DFT results

HSE06 run on MgNa2SiO4 (space group Pc) finished: theoretical band-gap energy = 5.59 eV